Crystal & Symmetry & Case & Theory & Remark & Result & experiment \\
\hline
CoBaO$_2$ & P3$_1$21, trigonal & (10-10) slab, slab thickness = 6.6 Å & rigid-ion Morse (force field) & - & surface energy σ 1.09 J/m² & - \\
MoMgSe$_4$ & P2/c, monoclinic & - & PET-OMAD-S (machine-learned potential) & - & volume per atom 22.7 Å³/atom & - \\
CdZn$_2$O$_3$ & Cmc2$_1$, orthorhombic & (100) slab, slab thickness = 10.1 Å & HSE06@PBE & - & ionization potential 7.69 eV & - \\
Co$_4$Ca$_2$Ge$_3$P & P4mm, tetragonal & - & MACE-MPA-0 (machine-learned potential) & - & elastic stiffness c44 65.29 GPa; ν$_{VRH}$ 0.263 & - \\
Li3Hg2In3S8 & P-4 & - & DFT-HSE06 & - & G$_H$ 18.05 GPa; isotropic Young's modulus in the Voigt–Reuss–Hill (VRH) scheme 47.63 GPa; elastic stiffness c11 56.31 GPa; elastic stiffness c12 34.81 GPa; elastic stiffness c13 38.47 GPa; elastic stiffness c33 60.74 GPa & - \\
HgCd$_2$S$_2$Te & I-4m2, tetragonal & - & Stillinger-Weber (force field) & - & elastic stiffness c44 31.57 GPa; ν$_{VRH}$ 0.299; longitudinal acoustic velocity (polycrystalline average) 3.789 km/s; shear sound speed (polycrystalline) 2.029 km/s; θ$_D$ from elastic constants 223.0 K & - \\
SnCdPb$_2$Te$_4$ & P2/m, monoclinic & arsenic incorporated on the tellurium sublattice (next to 1 Cd, 3 Pb and 2 Sn), x_As = 6.25% & DFT-r2SCAN & - & mean distance between the dopant and its 6 nearest neighbours 2.976 Å & - \\
SnPb$_3$S$_4$ & P2$_1$/m, monoclinic & (010) slab, slab thickness = 4.1 Å & HSEsol & - & conduction band minimum below the vacuum level 3.06 eV & - \\
NbW & Cmmm & (010) surface, 6.8 Å film & DFT-r2SCAN & - & surface energy σ 2.93 J/m² & - \\
Pd$_3$S$_2$ & R32, rhombohedral & (10-11) slab, slab thickness = 8.7 Å & optB88-vdW & - & electron work function 4.94 eV & - \\
AlAgZr & P-62m, hexagonal & (10-10) slab, slab thickness = 17.6 Å & DFT-PBEsol & - & surface energy σ 1.95 J/m² & - \\
Ga$_4$Mn$_2$Sc & I4/mmm, tetragonal & - & MACE-MPA-0 (machine-learned potential) & - & volume per atom 15.4 Å³/atom & - \\
Mg6Y2Zr & P6/mmm & - & r²SCAN+rVV10 & doubtful: it includes the strain energy of another functional's geometry & heat of formation -0.01 eV per atom & - \\
RbCsTe$_3$ & Cc, monoclinic & selenium incorporated on the tellurium sublattice (5-fold site), 1 of 18 replaced & DFT-r2SCAN & doubtful: it includes the strain energy of another functional's geometry & substitutional energy 0.10 eV & - \\
Mn4GeS8 & R-3m & neutral Ge interstitial, 26-atom cell & r²SCAN+rVV10 & - & average DOS within approximately ±0.4 eV of the Fermi level 0.322 states/eV per atom; degree of spin polarisation around E$_F$ 86.41 %; net μ$_{spin}$ per cell 30.05 μ_B; maximum local spin moment 4.107 μ_B & - \\
ZrBa$_2$Li$_2$S$_5$ & C2/m, monoclinic & (010) slab, slab thickness = 8.0 Å & rVV10 & - & ionization potential 4.99 eV & - \\
InSc$_2$Mg & Pmmm, orthorhombic & (110) slab, slab thickness = 5.2 Å & SG4 & - & electron work function 3.70 eV & - \\
SiC$_2$N$_4$ & Pn-3m, cubic & germanium incorporated on the carbon sublattice, 1 of 16 replaced & GW (G₀W₀@r²SCAN) & - & theoretical max. energy gap near E$_F$ 5.465 eV; theoretical energy separation between the highest filled and lowest empty states 5.465 eV & - \\
K$_4$Ag$_2$SbBi & Amm2, orthorhombic & neutral silver vacancy, 32-atom supercell, elemental reference states & DFT-HSE06 & doubtful: it includes the strain energy of another functional's geometry & formation enthalpy 1.23 eV & - \\
Ge$_6$SiC & Cm, monoclinic & - & DFT-PBEsol & - & average DOS within approximately ±0.2 eV of the Fermi level 0.106 states/eV per atom & - \\
AlIn$_2$N$_2$As & P3m1, trigonal & neutral nitrogen vacancy (next to 4 In), 24-atom supercell, elemental reference states & PET-OMat-S (machine-learned potential) & - & formation enthalpy 1.03 eV & - \\
AlGa$_7$N$_5$As$_3$ & P3m1, trigonal & - & DFT-r2SCAN & - & lattice parameter a 6.983 Å; unit cell dimension c 5.711 Å & - \\
MnBiNbO5 & P1 & - & DFT-HSE06 & - & lattice parameter a 5.452 Å; b 7.146 Å; unit cell dimension c 7.280 Å & - \\
Ca3Cu6As3SbP2 & P31m & - & MACE-MPA-0 (machine-learned potential) & - & shear sound speed (polycrystalline) 1.991 km/s; θ$_D$ from elastic constants 246.6 K & - \\
CoAsO4 & C2/m & sheet, 4 layers & r²SCAN+D3(BJ) & - & ionization potential 7.72 eV & - \\
InP & P42/mnm & (001) surface, 18.7 Å film & r²SCAN+D3(BJ) & - & ionization potential 5.33 eV & InP (F-43m): ionisation energy = 5.75 eV \\
PdPtTe$_2$Se$_2$ & P2$_1$/c, monoclinic & (010) slab, slab thickness = 6.5 Å & DFT-r2SCAN & - & conduction band minimum below the vacuum level 5.14 eV & - \\
Ga$_6$Mg$_2$Ba & Immm, orthorhombic & lanthanum incorporated on the barium sublattice, 1 of 4 replaced & WC & doubtful: it includes the strain energy of another functional's geometry & substitutional energy 0.05 eV & - \\
Hf2TiSe2Te4 & - & neutral Te vacancy (next to 1 Hf and 2 Ti) in a sheet, 27-atom cell & DFT-PBEsol & doubtful & electron work function 4.74 eV & - \\
Sn$_3$ZnIr$_4$Sr$_2$ & P-4m2, tetragonal & - & r²SCAN+SOC & - & average DOS within approximately ±0.4 eV of the Fermi level 0.419 states/eV per atom & - \\
Al$_5$Ti$_2$ & C2/m, monoclinic & - & DFT-PBEsol & - & heat of formation -0.21 eV per atom & - \\
W$_6$V$_5$Ti & Immm, orthorhombic & (001) slab, slab thickness = 13.0 Å & DFT-PBEsol & - & electron work function 4.93 eV & - \\